DFT results

At the r2SCAN level, the (001) surface of Lu5Ir2 in C2/c (7.0 Å film) shows an avg. NN distance rNN of 2.680 Å, a film thickness t from the outermost nuclear positions of 5.628 Å and a smallest interatomic separation of 2.623 Å. According to r2SCAN, the (11-20) surface of WMoSi2C4 in P3m1 (4.6 Å film) has an avg. NN distance rNN of 1.871 Å, a film thickness t from the outermost nuclear positions of 3.312 Å and a smallest interatomic separation of 1.774 Å. At the r2SCAN level, rhombohedral Ta5Ni8 (10-11) in R-3m (8.1 Å thin film) shows an avg. NN distance rNN of 2.434 Å, a film thickness t from the outermost nuclear positions of 7.468 Å and a smallest interatomic separation of 2.264 Å. According to PBEsol, a film, in (100) orientation, of CrCo5 (t_film ≈ 7 Å, surface ∥ parent {110}_cubic, outermost Co → Fe) (remark: doubtful) has an avg. NN distance rNN of 2.396 Å, a thickness between the outermost atoms of 6.084 Å and a first-neighbor distance from a substitutional site to the film's host atoms of 2.401 Å. At the HSE06 level, orthorhombic Cd2HgSSe2 (100) in Cmc2_1 (12.8 Å thin film) shows an avg. NN distance rNN of 2.567 Å, a film thickness t from the outermost nuclear positions of 11.10 Å and a smallest interatomic separation of 2.507 Å. According to PBEsol, a film, in (10-10) orientation, of AlSiO3 (thickness: approx. 8 Å, indexing: ordered cell, substitution: Te for outermost O) has an avg. NN distance rNN of 1.868 Å, a thickness between the outermost atoms of 8.948 Å and a first-neighbor distance from a substitutional site to the film's host atoms of 2.431 Å. According to r2SCAN, tetragonal ZrV2Ga4 (101) in I4/mmm (12.0 Å thin film) has an avg. NN distance rNN of 2.546 Å, a film thickness t from the outermost nuclear positions of 10.55 Å and a smallest interatomic separation of 2.412 Å. At the r2SCAN level, orthorhombic Ta2SnSe4 (100) in Imm2 (6.8 Å thin film) shows an avg. NN distance rNN of 2.577 Å, a film thickness t from the outermost nuclear positions of 5.566 Å and a smallest interatomic separation of 2.492 Å. At the r2SCAN level, tetragonal NiAl5 (110) in P4/mmm (3.9 Å thin film) shows an avg. NN distance rNN of 2.591 Å, a film thickness t from the outermost nuclear positions of 2.153 Å and a smallest interatomic separation of 2.411 Å. According to r2SCAN, the (100) surface of La5P4Sb in C2/m (6.2 Å film) has an avg. NN distance rNN of 2.785 Å, a film thickness t from the outermost nuclear positions of 4.498 Å and a smallest interatomic separation of 2.733 Å. According to r2SCAN, tetragonal Cr2CoB2 (101) in P4/mbm (7.8 Å thin film) has an avg. NN distance rNN of 1.998 Å, a film thickness t from the outermost nuclear positions of 7.346 Å and a smallest interatomic separation of 1.732 Å. According to r2SCAN, orthorhombic Sr2AgZn (010) in Amm2 (6.8 Å thin film) has an avg. NN distance rNN of 3.002 Å, a film thickness t from the outermost nuclear positions of 4.487 Å and a smallest interatomic separation of 2.663 Å. At the HSE06 level, the (10-11) surface of ilmenite-type ZnGeO3 in R-3 (16.5 Å film) shows an avg. NN distance rNN of 1.853 Å, a film thickness t from the outermost nuclear positions of 16.21 Å and a smallest interatomic separation of 1.710 Å. According to r2SCAN, orthorhombic NbPtGe (010) in Pnma (9.8 Å thin film) has an avg. NN distance rNN of 2.527 Å, a film thickness t from the outermost nuclear positions of 8.394 Å and a smallest interatomic separation of 2.399 Å. At the HSE06 level, orthorhombic Ag2ClBr (100) in Fmm2 (11.2 Å thin film) shows an avg. NN distance rNN of 2.566 Å, a film thickness t from the outermost nuclear positions of 9.979 Å and a smallest interatomic separation of 2.455 Å. According to HSE06, perovskite YGaO3 (100) in Pnma (11.1 Å thin film) has an avg. NN distance rNN of 1.995 Å, a film thickness t from the outermost nuclear positions of 10.04 Å and a smallest interatomic separation of 1.877 Å. At the PBEsol level, a film, in (100) orientation, of Pt4Ni5 (t_film ≈ 8 Å, surface ∥ parent {110}_cubic, outermost Ni → Cu) shows an avg. NN distance rNN of 2.504 Å, a thickness between the outermost atoms of 6.536 Å and a first-neighbor distance from a substitutional site to the film's host atoms of 2.476 Å. According to HSE06, rhombohedral Zn5S2SeTe2 (11-20) in R3m (6.0 Å thin film) has an avg. NN distance rNN of 2.409 Å, a film thickness t from the outermost nuclear positions of 4.810 Å and a smallest interatomic separation of 2.264 Å. At the r2SCAN level, rhombohedral IrO3 (11-20) in R-3c (7.2 Å thin film) shows an avg. NN distance rNN of 1.827 Å, a film thickness t from the outermost nuclear positions of 7.796 Å and a smallest interatomic separation of 1.721 Å. According to r2SCAN+D3(BJ), a two-dimensional crystal of monoclinic Mo3Re2S10 in Cm (1L) has an avg. NN distance rNN of 2.382 Å, a thickness between the outermost atoms of 3.213 Å, a lattice parameter along the a axis of 3.148 Å and a unit-cell edge length b of 27.79 Å. At the PBEsol level, the (100) surface of Pd5Se4 in P21/c (12.9 Å film) shows an avg. NN distance rNN of 2.401 Å, a film thickness t from the outermost nuclear positions of 11.81 Å and a smallest interatomic separation of 2.375 Å. According to r2SCAN, monoclinic Fe2Pd8Au (001) in C2/m (11.8 Å thin film) has an avg. NN distance rNN of 2.607 Å, a film thickness t from the outermost nuclear positions of 11.28 Å and a smallest interatomic separation of 2.477 Å. According to r2SCAN, tetragonal Ti3CoZn2 (110) in P4/mmm (8.5 Å thin film) has an avg. NN distance rNN of 2.576 Å, a film thickness t from the outermost nuclear positions of 6.655 Å and a smallest interatomic separation of 2.390 Å. At the r2SCAN level, tetragonal Ta2MoCo (110) in P4/mmm (6.7 Å thin film) shows an avg. NN distance rNN of 2.617 Å, a film thickness t from the outermost nuclear positions of 4.456 Å and a smallest interatomic separation of 2.485 Å. According to HSE06, orthorhombic Ca2VO4 (010) in Pbam (4.6 Å thin film) has an avg. NN distance rNN of 1.993 Å, a film thickness t from the outermost nuclear positions of 3.243 Å and a smallest interatomic separation of 1.828 Å. At the r2SCAN level, the (100) surface of Ta8Pd in I4/mmm (4.8 Å film) shows an avg. NN distance rNN of 2.710 Å, a film thickness t from the outermost nuclear positions of 2.893 Å and a smallest interatomic separation of 2.689 Å. At the r2SCAN level, cubic BaB6 (311) in Pm-3m (5.1 Å thin film) shows an avg. NN distance rNN of 1.852 Å, a film thickness t from the outermost nuclear positions of 4.551 Å and a smallest interatomic separation of 1.606 Å. According to r2SCAN, orthorhombic MnSnSb2O8 (010) in Cmmm (3.4 Å thin film) (remark: not the ground state) has an avg. NN distance rNN of 1.976 Å, a film thickness t from the outermost nuclear positions of 2.566 Å and a smallest interatomic separation of 1.893 Å. According to PBEsol, a film, in (11-20) orientation, of La2SbSe (t_film ≈ 9 Å, surface ∥ parent {110}_cubic, outermost La → Ce) has an avg. NN distance rNN of 2.985 Å, a thickness between the outermost atoms of 6.931 Å and a first-neighbor distance from a substitutional site to the film's host atoms of 2.887 Å. According to r2SCAN, monoclinic Ti3Rh2Pt2 (001) in C2/m (12.6 Å thin film) has an avg. NN distance rNN of 2.532 Å, a film thickness t from the outermost nuclear positions of 11.16 Å and a smallest interatomic separation of 2.408 Å. According to r2SCAN, rhombohedral SrMg2Au4Al (10-10) in R-3m (3.9 Å thin film) has an avg. NN distance rNN of 2.668 Å, a film thickness t from the outermost nuclear positions of 4.047 Å and a smallest interatomic separation of 2.532 Å. At the PBEsol level, hexagonal CmCl3 (0001) in P6_3/m (4.1 Å thin film) shows an avg. NN distance rNN of 2.706 Å, a film thickness t from the outermost nuclear positions of 3.046 Å and a smallest interatomic separation of 2.706 Å.